In₃Ga₃P₂Sb₄ in No. 3, neutral phosphorus vacancy (site 2 of 2), 24-atom host supercell, chemical potentials taken from the elemental phases by PET-OMat-S (machine-learned potential) -> formation energy E_f 1.7 eV
L10 NiZn in P4/mmm, (110) surface, 3.8 Å film by vdW-DF2 (remark: doubtful: it includes the strain energy of another functional's geometry) -> E_surf 1.4 J m-2
TaAl, slab model of the (110) surface, roughly 12 Å in thickness, a {100} face of the cubic parent, outermost aluminum substituted with indium by GGA-PBEsol -> calculated bandgap energy 0.0 eV
ScSbSe₂Te in No. 160, atomically thin sheet, 1-layer by SCAN (remark: doubtful) -> EA 4.9 eV
Mg2AsI in P3m1, neutral Mg vacancy (4-fold site), under -0.75% of biaxial strain in the (0001) plane (on the ordered crystal's own axes), 36-atom cell, from the pure elements by r²SCAN (remark: doubtful: it includes the strain energy of another functional's geometry) -> formation energy E_f 1.5 eV
Zn3SSeTe in Cm, (010) surface, 6.1 Å film by PBE+D3(BJ) (remark: doubtful: it includes the strain energy of another functional's geometry) -> E_surf 0.5 J m-2
Cs3RbWSeO6 in P3 by DFT-LDA -> E_f -1.9 eV atom⁻¹
WMoS₂Te₂ in No. 8, atomically thin sheet, number of layers: 2 by GGA-PBEsol -> E_vac − EF 3.3 eV